Simulation summary

| Crystal | Symmetry | Theory | Result |
|---|---|---|---|
| CsTlWBr6 | P-31c | r²SCAN+U+rVV10 | absolute value of the spin moment μS at the W site (SOC included) 1.37 Bohr magnetons; total spin moment (SOC included) 1.94 μB per formula unit |
| AgLiO4Pu | #74 | r2SCAN meta-GGA | absolute value of the spin moment μS at the Pu site (SOC included) 1.74 Bohr magnetons |
| GeK2NpTe4 | #10 | r²SCAN+rVV10 | absolute value of the spin moment μS at the Np site (SOC included) 3.11 Bohr magnetons |
| AmF8K3 | #139 | r2SCAN meta-GGA | absolute value of the spin moment μS at the Am site (SOC included) 3.58 Bohr magnetons; total spin moment (SOC included) 3.83 μB per formula unit |
| BiCl4Gd3O4 | #38 | r2SCAN meta-GGA | absolute value of the spin moment μS at the Gd site (SOC included) 6.83 Bohr magnetons; total spin moment (SOC included) 6.97 μB per formula unit |
| Cr2Rh8Pt | C2/m | r2SCAN meta-GGA | absolute value of the spin moment μS at the Cr site (SOC included) 2.58 Bohr magnetons |
| Eu2Ir3Ga9 | Cmcm | r2SCAN meta-GGA | absolute value of the spin moment μS at the Eu site (SOC included) 6.66 Bohr magnetons |
| Co2Ni3Pt4 | C2/m | r2SCAN meta-GGA | absolute value of the spin moment μS at the Co site (SOC included) 2.16 Bohr magnetons; absolute value of the spin moment μS at the Pt site (SOC included) 0.35 Bohr magnetons; total spin moment (SOC included) 7.97 μB per formula unit |
| Fe2GaPt5 | #55 | r2SCAN meta-GGA | absolute value of the spin moment μS at the Fe site (SOC included) 3.46 Bohr magnetons |
| O4PbTc | #14 | r2SCAN meta-GGA | absolute value of the spin moment μS at the Tc site (SOC included) 0.41 Bohr magnetons; total spin moment (SOC included) 0.98 μB per formula unit |
| AmCu2O7Sr2Tl | #25 | r²SCAN+U | absolute value of the spin moment μS at the Cu site (SOC included) 0.54 Bohr magnetons; absolute value of the spin moment μS at the Am site (SOC included) 5.21 Bohr magnetons |
| FeIrTi2 | #225 | r2SCAN meta-GGA | absolute value of the spin moment μS at the Ti site (SOC included) 0.42 Bohr magnetons; absolute value of the spin moment μS at the Fe site (SOC included) 1.98 Bohr magnetons; absolute value of the spin moment μS at the Ir site (SOC included) 0.18 Bohr magnetons; total spin moment (SOC included) 0.89 μB per formula unit |